Relaxed structures from a DFT study of Pb on Zr's site in HfZrO4 (P21)

They can include metastable forms and reference structures, such as a clean host or a free molecule. Learned potentials proposed many of the starting structures, and made any amorphous part.

A periodic cell (Hf16O64PbZr15), relaxed in r2SCAN with forces of up to 0.13 eV/Å left:
96
Lattice="-0.0046 0 10.5321 10.0993 0 5.2652 -0.0023 10.1551 5.266" pbc="T T T"
O 2.162 0.586 1.915
Pb 1.215 2.515 2.466
Zr 3.888 -0.001 2.814
O 2.965 3.244 3.346
O 0.165 1.272 3.888
O 5.245 1.277 3.88
O 0.181 6.361 3.862
O 0.153 3.846 4.114
O 2.852 0.743 4.566
O 7.903 0.736 4.566
O 2.848 5.823 4.56
Hf 3.882 2.541 5.115
Hf 1.175 0.007 5.44
Hf 6.225 0.006 5.438
Hf 1.172 5.092 5.441
O 2.184 8.326 5.943
O 2.195 3.282 5.96
O 7.237 3.268 5.958
O 9.882 1.249 6.449
O 4.851 1.272 6.476
O 4.852 6.351 6.462
O 4.866 3.812 6.669
O 2.155 0.71 7.188
O 7.197 0.702 7.195
O 2.15 5.786 7.197
O 7.201 5.78 7.191
Zr 1.18 2.555 7.735
Zr 6.237 2.554 7.735
Zr 1.185 7.638 7.731
Zr 6.234 7.622 7.733
Zr 3.867 0.014 8.064
Zr 3.861 5.09 8.063
Zr 8.916 5.093 8.068
O 2.9 3.245 8.601
O 7.94 3.244 8.608
O 2.904 8.31 8.605
O 7.94 8.323 8.605
O 0.178 1.275 9.124
O 5.236 1.276 9.135
O 0.181 6.359 9.129
O 5.23 6.351 9.129
O 0.193 3.82 9.322
O 5.249 3.818 9.328
O 0.194 8.897 9.33
O 5.249 8.89 9.333
O 2.847 0.743 9.829
O 7.899 0.736 9.833
O 2.849 5.82 9.832
O 7.893 5.825 9.832
Hf 3.892 2.543 10.352
Hf 8.913 2.55 10.378
Hf 3.871 7.619 10.36
Hf 8.921 7.619 10.362
Hf 6.22 0.005 10.706
Hf 1.16 5.097 10.695
Hf 6.217 5.086 10.703
O 2.216 3.311 11.19
O 7.239 3.287 11.236
O 2.195 8.357 11.228
O 7.247 8.361 11.232
O 4.843 1.281 11.742
O 9.899 1.279 11.736
O 4.848 6.359 11.732
O 9.898 6.353 11.733
O 4.871 3.824 11.93
O 9.911 3.813 11.948
O 4.863 8.892 11.933
O 9.906 8.881 11.926
O 7.197 0.716 12.455
O 2.147 5.788 12.455
O 7.199 5.792 12.456
Zr 6.218 2.559 13.006
Zr 1.178 7.629 12.999
Zr 6.227 7.632 12.998
Zr 8.908 0.013 13.323
Zr 3.866 5.106 13.322
Zr 8.914 5.095 13.328
Zr 8.9 10.153 13.322
O 7.934 3.251 13.872
O 2.891 8.329 13.869
O 7.94 8.321 13.873
O 5.229 6.358 14.394
O 5.24 3.823 14.597
O 0.184 8.89 14.588
O 5.242 8.897 14.597
O 7.898 5.819 15.102
Hf 8.916 2.548 15.614
Hf 3.872 7.618 15.625
Hf 8.925 7.626 15.628
Hf 1.166 10.138 15.944
Hf 6.22 5.079 15.965
O 7.247 8.361 16.498
O 9.895 6.364 16.999
O 9.881 3.832 17.168
O 4.863 8.888 17.199
O 9.915 8.896 17.199

A periodic cell (Hf16O64PbZr15, charge +2), relaxed in r2SCAN with forces of up to 0.49 eV/Å left:
96
Lattice="-0.0046 0 10.5321 10.0993 0 5.2652 -0.0023 10.1551 5.266" pbc="T T T"
O 2.108 0.619 1.92
Pb 0.944 2.377 2.564
Zr 3.867 0.013 2.809
O 5.227 1.276 3.909
O 0.193 6.343 3.867
O 0.064 1.173 3.962
O 0.2 3.796 4.131
O 2.768 0.913 4.488
O 2.843 5.794 4.493
O 7.903 0.746 4.561
Hf 3.942 2.463 5.261
Hf 1.188 5.107 5.452
O 7.216 3.248 5.942
O 2.24 3.315 5.92
O 2.193 8.335 5.957
O 9.821 1.223 6.444
O 4.886 1.243 6.513
O 4.851 6.326 6.463
O 4.884 3.783 6.72
O 7.189 0.67 7.206
O 2.213 0.773 7.158
O 2.178 5.806 7.182
O 7.194 5.754 7.182
Zr 1.183 2.556 7.749
Zr 1.184 7.642 7.745
Zr 6.231 7.61 7.746
Zr 6.298 2.541 7.754
Zr 3.869 5.096 8.082
Zr 8.912 5.096 8.077
O 8.015 3.212 8.593
O 7.932 8.316 8.623
O 2.877 8.374 8.637
O 2.866 3.286 8.726
O 0.184 1.278 9.124
O 5.252 1.26 9.139
O 5.229 6.349 9.146
O 0.174 6.352 9.146
O 5.316 3.809 9.308
O 5.231 8.896 9.337
O 0.218 3.811 9.358
O 0.187 8.862 9.356
O 2.849 0.772 9.838
O 7.924 5.802 9.824
O 2.829 5.868 9.813
O 7.858 0.728 9.854
Hf 4.033 2.509 10.304
Hf 8.891 2.526 10.433
Hf 3.859 7.641 10.36
Hf 8.938 7.609 10.371
Hf 6.245 5.1 10.705
Hf 1.122 5.181 10.683
Hf 6.249 10.13 10.7
Hf 1.167 10.151 10.727
O 7.248 3.287 11.246
O 7.264 8.357 11.244
O 2.219 8.426 11.256
O 2.425 3.412 11.354
O 9.904 6.348 11.749
O 4.862 6.388 11.736
O 4.846 1.274 11.762
O 9.913 1.272 11.765
O 4.944 3.865 11.906
O 4.87 8.894 11.941
O 9.912 8.867 11.939
O 9.93 3.807 11.971
O 7.211 5.809 12.45
O 2.167 5.884 12.389
O 7.197 0.735 12.472
O 2.785 3.333 12.841
Zr 6.205 2.552 13.015
Zr 1.174 7.64 13.016
Zr 6.228 7.644 13.001
Zr 3.902 5.225 13.24
Zr 8.902 0.002 13.335
Zr 8.904 5.103 13.333
Zr 8.843 10.073 13.34
Zr 3.862 10.136 13.354
O 7.886 3.288 13.896
O 2.889 8.33 13.892
O 7.931 8.288 13.901
O 5.266 6.352 14.402
O 4.971 3.798 14.577
O 0.181 8.886 14.601
O 5.234 8.882 14.618
O 7.895 5.795 15.122
Hf 8.906 2.547 15.593
Hf 3.872 7.601 15.646
Hf 8.908 7.617 15.652
Hf 1.174 10.129 15.943
Hf 6.199 5.056 15.965
Hf 6.219 10.127 16.002
O 7.244 8.36 16.527
O 9.882 6.367 17.018
O 9.944 3.826 17.16
O 4.849 8.873 17.222
O 9.918 8.896 17.212

A periodic cell (Hf16O64PbZr15, charge -2), relaxed in r2SCAN with forces of up to 0.15 eV/Å left:
96
Lattice="-0.0046 0 10.5321 10.0993 0 5.2652 -0.0023 10.1551 5.266" pbc="T T T"
O 2.155 0.342 1.885
Pb 1.255 2.522 2.522
O 3.183 3.325 3.388
O 5.24 1.291 3.904
O 0.191 6.378 3.857
O 0.04 1.164 4.033
O 0.015 3.923 4.217
O 7.863 0.731 4.545
O 2.818 0.776 4.549
O 2.862 5.81 4.575
Hf 3.916 2.582 5.107
Hf 1.131 0.03 5.442
Hf 6.21 0.018 5.447
Hf 1.162 5.096 5.446
O 2.173 3.264 5.919
O 2.122 8.21 5.891
O 7.206 3.227 5.964
O 9.781 1.159 6.397
O 4.83 1.267 6.49
O 4.846 6.352 6.472
O 4.864 3.828 6.656
O 2.13 0.693 7.185
O 7.167 0.679 7.207
O 2.135 5.754 7.211
O 7.203 5.783 7.212
Zr 6.228 2.541 7.734
Zr 1.186 2.558 7.747
Zr 1.184 7.633 7.726
Zr 6.226 7.625 7.736
Zr 3.843 0.026 8.073
Zr 8.907 0.005 8.069
Zr 3.859 5.099 8.065
Zr 8.933 5.071 8.067
Zr 3.862 10.148 8.098
O 2.949 3.223 8.528
O 7.921 3.232 8.604
O 2.918 8.275 8.598
O 7.926 8.331 8.599
O 0.174 1.286 9.139
O 5.203 1.28 9.134
O 0.164 6.35 9.12
O 5.227 6.361 9.13
O 0.235 3.815 9.296
O 5.258 3.834 9.322
O 0.21 8.853 9.319
O 5.238 8.896 9.341
O 2.812 0.763 9.83
O 7.79 0.755 9.825
O 2.837 5.854 9.81
O 7.874 5.86 9.83
Hf 3.886 2.567 10.348
Hf 8.893 2.532 10.398
Hf 3.856 7.618 10.362
Hf 8.913 7.616 10.357
Hf 6.172 0.011 10.713
Hf 1.149 5.1 10.696
Hf 6.221 5.099 10.704
O 2.29 3.435 11.069
O 2.182 8.369 11.219
O 7.233 8.36 11.227
O 7.247 3.311 11.258
O 9.875 6.335 11.731
O 4.867 6.374 11.719
O 4.806 1.293 11.761
O 9.862 1.298 11.803
O 4.904 3.844 11.922
O 9.88 8.839 11.932
O 4.844 8.898 11.939
O 9.931 3.812 11.984
O 7.164 0.706 12.455
O 2.16 5.818 12.457
O 7.201 5.802 12.47
Zr 6.213 2.573 13.026
Zr 6.22 7.648 12.995
Zr 1.16 7.653 12.984
Zr 8.886 0.044 13.347
Zr 3.882 5.113 13.334
Zr 8.919 5.079 13.325
O 7.975 3.22 13.864
O 2.883 8.334 13.868
O 7.929 8.322 13.88
O 5.238 6.385 14.407
O 5.406 3.848 14.601
O 0.161 8.897 14.573
O 5.223 8.907 14.594
O 7.909 5.815 15.116
Hf 8.937 2.562 15.637
Hf 3.858 7.609 15.625
Hf 8.92 7.627 15.627
Hf 6.24 5.091 15.986
Hf 1.131 10.124 15.961
O 7.221 8.348 16.489
O 9.741 3.934 17.041
O 9.913 6.421 17.013
O 4.831 8.879 17.2
O 9.884 8.927 17.184

A periodic cell (Hf16O64PbZr15, charge -1, atomic moments summing to 0.9 μB), relaxed in r2SCAN with forces of up to 0.22 eV/Å left:
96
Lattice="-0.0046 0 10.5321 10.0993 0 5.2652 -0.0023 10.1551 5.266" pbc="T T T"
O 2.15 0.448 1.904
Pb 1.233 2.513 2.49
O 3.093 3.278 3.365
O 5.244 1.287 3.898
O 0.185 6.373 3.863
O 0.095 1.216 3.973
O 0.077 3.888 4.169
O 7.883 0.732 4.559
O 2.833 0.761 4.561
O 2.854 5.811 4.57
Hf 3.899 2.562 5.119
Hf 1.149 0.022 5.444
Hf 6.214 0.014 5.443
Hf 1.161 5.098 5.445
O 2.178 3.272 5.937
O 2.144 8.265 5.914
O 7.212 3.245 5.957
O 9.825 1.204 6.422
O 4.837 1.27 6.488
O 4.845 6.353 6.468
O 4.859 3.822 6.664
O 2.137 0.7 7.189
O 7.177 0.688 7.202
O 2.137 5.77 7.208
O 7.198 5.78 7.203
Zr 6.229 2.55 7.735
Zr 1.177 2.56 7.74
Zr 1.178 7.639 7.728
Zr 6.226 7.624 7.734
Zr 3.851 0.02 8.071
Zr 8.901 0.004 8.064
Zr 3.856 5.097 8.066
Zr 8.924 5.08 8.07
Zr 3.875 10.154 8.095
O 2.923 3.232 8.563
O 7.928 3.234 8.604
O 2.908 8.289 8.601
O 7.928 8.327 8.603
O 0.173 1.284 9.133
O 5.219 1.279 9.139
O 0.168 6.358 9.127
O 5.226 6.359 9.131
O 0.212 3.821 9.303
O 5.253 3.828 9.324
O 0.197 8.877 9.324
O 5.239 8.895 9.337
O 7.844 0.741 9.834
O 2.828 0.753 9.833
O 2.842 5.832 9.825
O 7.881 5.842 9.832
Hf 3.888 2.558 10.349
Hf 8.898 2.545 10.391
Hf 3.859 7.62 10.363
Hf 8.912 7.619 10.36
Hf 6.191 0.01 10.711
Hf 1.147 5.101 10.696
Hf 6.215 5.097 10.703
O 2.246 3.372 11.119
O 7.236 3.3 11.246
O 2.182 8.362 11.221
O 7.232 8.358 11.227
O 9.881 6.346 11.735
O 4.853 6.369 11.728
O 4.817 1.289 11.755
O 9.874 1.29 11.773
O 4.883 3.839 11.924
O 4.848 8.897 11.936
O 9.885 8.862 11.926
O 9.915 3.816 11.965
O 7.174 0.712 12.458
O 2.148 5.799 12.458
O 7.196 5.797 12.464
Zr 6.21 2.568 13.016
Zr 1.163 7.644 12.991
Zr 6.219 7.642 12.996
Zr 8.893 0.032 13.337
Zr 3.87 5.115 13.328
Zr 8.912 5.089 13.326
O 7.947 3.238 13.869
O 2.884 8.328 13.868
O 7.93 8.32 13.876
O 5.231 6.372 14.401
O 5.312 3.838 14.6
O 0.168 8.895 14.578
O 5.229 8.903 14.596
O 7.901 5.816 15.111
Hf 8.926 2.56 15.627
Hf 3.862 7.614 15.625
Hf 8.918 7.63 15.629
Hf 1.142 10.132 15.95
Hf 6.227 5.086 15.976
O 7.227 8.354 16.493
O 9.899 6.398 17.01
O 9.792 3.892 17.088
O 4.841 8.885 17.2
O 9.894 8.915 17.19

A periodic cell (Hf16O64PbZr15, charge +1, atomic moments summing to 0.9 μB), relaxed in r2SCAN with forces of up to 0.35 eV/Å left:
96
Lattice="-0.0046 0 10.5321 10.0993 0 5.2652 -0.0023 10.1551 5.266" pbc="T T T"
O 2.14 0.469 1.903
Pb 1.012 2.389 2.616
O 5.232 1.282 3.909
O 0.202 6.366 3.865
O 0.032 1.137 4.034
O 0.08 3.877 4.212
O 2.782 0.877 4.495
O 2.853 5.777 4.491
O 7.895 0.75 4.556
Hf 3.936 2.46 5.251
Hf 1.151 0.006 5.466
Hf 1.18 5.114 5.454
O 7.188 3.229 5.929
O 2.221 3.298 5.882
O 2.161 8.259 5.921
O 9.816 1.2 6.436
O 4.874 1.24 6.509
O 4.846 6.317 6.462
O 4.869 3.779 6.716
O 7.185 0.666 7.205
O 2.202 0.763 7.16
O 7.187 5.744 7.184
O 2.168 5.781 7.197
Zr 1.186 7.638 7.74
Zr 6.237 7.6 7.745
Zr 6.291 2.536 7.75
Zr 1.185 2.559 7.764
Zr 3.865 5.095 8.087
Zr 8.925 5.085 8.081
Zr 3.871 10.147 8.077
O 7.995 3.207 8.585
O 2.897 8.329 8.623
O 7.928 8.329 8.616
O 2.888 3.274 8.702
O 0.184 1.288 9.14
O 5.237 1.258 9.13
O 0.169 6.346 9.145
O 5.226 6.347 9.144
O 5.321 3.808 9.312
O 0.202 8.845 9.345
O 5.237 8.891 9.341
O 0.242 3.806 9.359
O 7.817 0.742 9.843
O 2.841 0.778 9.836
O 7.911 5.841 9.811
O 2.826 5.86 9.822
Hf 4.032 2.509 10.304
Hf 8.895 2.527 10.44
Hf 3.852 7.636 10.357
Hf 8.938 7.616 10.367
Hf 6.255 5.111 10.7
Hf 1.104 5.182 10.698
Hf 6.249 10.138 10.698
O 2.211 8.419 11.247
O 7.26 8.361 11.24
O 7.279 3.313 11.259
O 2.467 3.463 11.336
O 9.894 6.345 11.747
O 4.869 6.397 11.731
O 4.852 1.278 11.757
O 9.901 1.287 11.804
O 5.013 3.887 11.903
O 4.866 8.896 11.942
O 9.903 8.856 11.94
O 9.947 3.809 12.012
O 7.221 5.829 12.449
O 2.16 5.887 12.401
O 7.195 0.737 12.467
O 2.923 3.352 12.776
Zr 6.218 2.557 13.02
Zr 1.165 7.655 13.01
Zr 6.234 7.656 13.001
Zr 3.91 5.23 13.227
Zr 8.9 0.023 13.348
Zr 8.906 5.099 13.333
Zr 8.862 10.099 13.343
Zr 3.855 10.137 13.353
O 7.894 3.292 13.909
O 2.893 8.326 13.882
O 7.932 8.307 13.901
O 5.278 6.354 14.402
O 4.971 3.799 14.573
O 0.176 8.898 14.592
O 5.229 8.883 14.615
O 7.895 5.799 15.127
Hf 8.929 2.558 15.627
Hf 3.869 7.586 15.639
Hf 8.908 7.621 15.644
Hf 6.2 5.05 15.966
Hf 1.168 10.123 15.961
Hf 6.211 10.124 15.999
O 7.239 8.354 16.521
O 9.887 6.401 17.023
O 9.865 3.875 17.109
O 4.844 8.859 17.217
O 9.906 8.916 17.202

A periodic cell (Hf16O64PbZr15, charge +2), relaxed in r2SCAN with forces of up to 0.20 eV/Å left:
96
Lattice="-0.0046 0 10.5321 10.0993 0 5.2652 -0.0023 10.1551 5.266" pbc="T T T"
O 2.245 0.771 1.826
Pb 1.146 2.479 2.576
O 2.924 3.26 3.298
O 0.177 6.338 3.844
O 0.131 1.235 3.922
O 5.232 1.274 3.879
O 0.158 3.822 4.129
O 2.817 0.781 4.538
O 2.825 5.838 4.529
O 7.914 0.75 4.567
Hf 3.874 2.534 5.11
Hf 1.168 5.106 5.439
O 7.283 3.311 5.96
O 2.216 8.387 5.962
O 2.223 3.309 6.077
O 4.854 1.278 6.455
O 9.889 1.259 6.464
O 4.847 6.35 6.466
O 4.837 3.805 6.684
O 7.199 0.716 7.177
O 2.159 0.757 7.181
O 2.167 5.813 7.174
O 7.195 5.767 7.191
Zr 1.029 2.532 7.664
Zr 6.257 2.561 7.69
Zr 6.25 7.623 7.742
Zr 1.198 7.654 7.719
Zr 3.901 5.178 8.038
Zr 8.917 5.082 8.054
Zr 3.894 10.154 8.074
O 7.975 3.228 8.573
O 7.952 8.319 8.613
O 2.89 8.382 8.608
O 2.685 3.321 8.909
O 0.196 1.278 9.138
O 5.279 1.264 9.101
O 0.156 6.386 9.107
O 5.236 6.362 9.128
O 5.225 3.812 9.278
O 0.122 3.862 9.271
O 0.197 8.891 9.322
O 5.258 8.894 9.326
O 2.823 5.928 9.746
O 2.91 0.718 9.812
O 7.901 0.714 9.829
O 7.894 5.802 9.814
Hf 4.129 2.399 10.372
Hf 8.861 2.536 10.367
O 2.332 3.404 10.374
Hf 3.874 7.643 10.355
Hf 8.932 7.615 10.359
Hf 1.112 5.216 10.582
Hf 1.192 0 10.664
Hf 6.206 5.082 10.687
Hf 1.172 10.14 10.711
Hf 6.235 10.153 10.697
O 7.166 3.249 11.197
O 2.203 8.37 11.238
O 7.266 8.361 11.236
O 9.88 1.276 11.746
O 4.833 6.348 11.717
O 9.903 6.355 11.727
O 4.936 1.213 11.757
O -0.003 3.825 11.866
O 4.809 3.774 11.912
O 9.839 3.812 11.901
O 4.875 8.889 11.922
O 9.934 8.894 11.92
O 2.151 5.731 12.365
O 7.163 5.766 12.432
O 7.231 0.698 12.464
Zr 6.23 2.543 13.027
Zr 1.178 7.604 12.996
Zr 6.219 7.624 12.988
Zr 3.861 5.125 13.31
Zr 8.878 5.111 13.309
Zr 3.853 10.144 13.305
Zr 8.884 10.134 13.305
O 7.924 3.242 13.857
O 2.893 8.311 13.854
O 7.929 8.32 13.868
O 5.227 6.357 14.396
O 5.214 3.818 14.599
O 0.209 8.878 14.591
O 5.243 8.888 14.588
O 7.885 5.83 15.081
Hf 8.928 2.542 15.607
Hf 3.876 7.63 15.618
Hf 8.924 7.64 15.613
Hf 6.219 5.091 15.951
Hf 6.275 10.086 15.975
O 7.257 8.336 16.509
O 9.864 6.366 16.984
O 4.876 8.866 17.206
O 9.927 8.89 17.201
Zr 8.908 10.139 18.606

A periodic cell (Hf32O128PbZr31), relaxed in r2SCAN:
192
Lattice="10.1016 -10.1551 -0.0009 -10.1016 -10.1551 0.0009 -10.097 0 -10.5312" pbc="T T T"
Hf -13.974 -15.232 -10.361
Hf -8.931 -15.211 -10.367
Hf -19.025 -10.175 -10.385
Hf -13.974 -10.153 -10.358
Hf -8.925 -10.148 -10.36
Hf -3.878 -10.149 -10.363
Hf -13.974 -5.073 -10.358
Hf -8.923 -5.073 -10.358
O -7.872 -16.996 -9.876
O -7.908 -1.828 -9.853
O -12.947 -11.951 -9.831
O -7.897 -11.949 -9.833
O -2.848 -11.95 -9.832
O -12.945 -6.874 -9.828
O -7.896 -6.874 -9.831
O -2.854 -6.883 -9.84
O -0.215 -8.912 -9.354
O -10.296 -13.946 -9.331
O -5.243 -13.95 -9.333
O -15.348 -8.877 -9.326
O -10.294 -8.877 -9.331
O -5.246 -8.877 -9.332
O -10.293 -3.805 -9.33
O -5.242 -3.804 -9.333
O -10.31 -16.475 -9.159
O -5.217 -16.487 -9.13
O -15.328 -11.424 -9.127
O -10.281 -11.414 -9.128
O -5.232 -11.416 -9.129
O -0.186 -11.432 -9.136
O -10.279 -6.342 -9.125
O -5.23 -6.341 -9.127
O -7.932 -19.719 -8.62
O -12.995 -14.527 -8.608
O -7.941 -14.518 -8.61
O -2.891 -14.52 -8.608
O -2.901 -9.454 -8.606
O -12.995 -9.446 -8.606
O -7.943 -9.446 -8.607
O -7.943 -4.372 -8.604
Pb -8.886 -17.793 -8.066
Zr -13.962 -12.688 -8.063
Zr -8.915 -12.676 -8.063
Zr -3.866 -12.677 -8.067
Zr -13.968 -7.601 -8.06
Zr -8.915 -7.603 -8.063
Zr -3.865 -7.603 -8.063
Zr -8.911 -2.523 -8.066
Zr -11.284 -15.215 -7.725
Zr -6.226 -15.2 -7.74
Zr -16.31 -10.158 -7.716
Zr -1.195 -10.157 -7.743
Zr -11.282 -10.139 -7.732
Zr -6.231 -10.14 -7.733
Zr -11.281 -5.063 -7.733
Zr -6.233 -5.067 -7.732
O -7.135 -17.057 -7.176
O -12.255 -11.983 -7.19
O -7.203 -11.982 -7.19
O -2.154 -11.988 -7.192
O -12.256 -6.906 -7.188
O -7.204 -6.909 -7.189
O -2.162 -6.907 -7.187
O -7.193 -1.849 -7.188
O -4.864 -13.951 -6.671
O -9.918 -13.946 -6.669
O -14.955 -8.881 -6.653
O -9.917 -8.877 -6.669
O -4.866 -8.878 -6.667
O -9.915 -3.799 -6.67
O -4.868 -3.805 -6.669
O 0.165 -8.885 -6.643
O -4.853 -16.491 -6.464
O -14.948 -11.423 -6.46
O -9.903 -11.411 -6.466
O -4.851 -11.414 -6.465
O 0.198 -11.413 -6.466
O -9.903 -6.338 -6.465
O -4.854 -6.339 -6.463
O -9.952 -16.462 -6.411
O -7.252 -14.482 -5.969
O -2.198 -14.489 -5.965
O -12.296 -9.414 -5.962
O -7.249 -9.411 -5.966
O -2.196 -9.416 -5.968
O 2.855 -9.412 -5.965
O -7.248 -4.34 -5.961
O -2.207 -4.324 -5.965
Hf -6.214 -17.774 -5.416
Hf -11.271 -12.685 -5.436
Hf -6.222 -12.686 -5.436
Hf -1.168 -12.688 -5.437
Hf -11.272 -7.61 -5.436
Hf -6.222 -7.611 -5.435
Hf -1.185 -7.604 -5.419
Hf -6.222 -2.539 -5.433
Hf -8.925 -15.222 -5.089
Hf -3.875 -15.227 -5.097
Hf -13.971 -10.152 -5.091
Hf -3.875 -10.15 -5.095
Hf 1.181 -10.151 -5.09
Hf -8.926 -10.147 -5.096
Hf -8.928 -5.073 -5.096
Hf -3.881 -5.069 -5.094
O -2.849 -17.029 -4.566
O -2.845 -11.95 -4.567
O 2.204 -11.951 -4.566
O -7.899 -11.95 -4.566
O -7.901 -6.874 -4.567
O -2.857 -6.865 -4.56
O 2.202 -6.875 -4.568
O -2.845 -1.794 -4.562
O -5.246 -13.956 -4.068
O -0.194 -13.954 -4.067
O -10.296 -8.876 -4.067
O -5.244 -8.877 -4.065
O -0.195 -8.878 -4.062
O 4.861 -8.883 -4.057
O -5.246 -3.801 -4.063
O -0.196 -3.798 -4.066
O -5.229 -16.498 -3.859
O -0.182 -16.494 -3.866
O -10.281 -11.417 -3.864
O -5.229 -11.417 -3.863
O -0.178 -11.418 -3.861
O 4.871 -11.42 -3.861
O -5.236 -6.339 -3.862
O -0.18 -6.34 -3.84
O -2.891 -19.599 -3.342
O -7.943 -14.522 -3.336
O -2.893 -14.522 -3.344
O 2.156 -14.523 -3.343
O -7.943 -9.446 -3.343
O -2.891 -9.441 -3.345
O 2.161 -9.445 -3.342
O -2.894 -4.369 -3.34
Zr -3.866 -17.76 -2.795
Zr -8.918 -12.683 -2.8
Zr -3.866 -12.682 -2.8
Zr 1.185 -12.68 -2.799
Zr -8.917 -7.603 -2.8
Zr -3.868 -7.601 -2.798
Zr 1.184 -7.604 -2.794
Zr -3.866 -2.528 -2.796
Zr -6.233 -15.222 -2.466
Zr -1.182 -15.218 -2.471
Zr -11.286 -10.145 -2.47
Zr -6.234 -10.143 -2.469
Zr -1.182 -10.141 -2.467
Zr 3.869 -10.143 -2.465
Zr -6.235 -5.064 -2.467
Zr -1.183 -5.065 -2.462
O -2.157 -17.059 -1.927
O -7.207 -11.983 -1.926
O -2.156 -11.983 -1.925
O 2.894 -11.982 -1.925
O -7.201 -6.909 -1.929
O -2.157 -6.909 -1.921
O 2.896 -6.908 -1.924
O -2.158 -1.831 -1.921
O -4.867 -13.959 -1.405
O 0.179 -13.953 -1.405
O -9.922 -8.883 -1.411
O -4.865 -8.881 -1.402
O 0.182 -8.88 -1.401
O 5.233 -8.88 -1.402
O -4.869 -3.802 -1.401
O 0.183 -3.804 -1.402
O -4.855 -16.495 -1.199
O 0.197 -16.49 -1.211
O -9.91 -11.427 -1.208
O -4.854 -11.417 -1.199
O 0.196 -11.415 -1.199
O 5.245 -11.417 -1.199
O -4.849 -6.339 -1.202
O 0.197 -6.341 -1.192
O -2.201 -14.489 -0.7
O 2.847 -14.481 -0.706
O -7.253 -9.41 -0.703
O -2.202 -9.414 -0.698
O 2.849 -9.412 -0.7
O 7.896 -9.413 -0.704
O -2.201 -4.336 -0.696
O 2.854 -4.341 -0.7
Hf -1.178 -17.764 -0.183
Hf -6.221 -12.696 -0.173
Hf -1.175 -12.685 -0.172
Hf 3.875 -12.686 -0.172
Hf -6.204 -7.614 -0.179
Hf -1.174 -7.611 -0.167
Hf 3.877 -7.611 -0.169
Hf -1.176 -2.54 -0.168
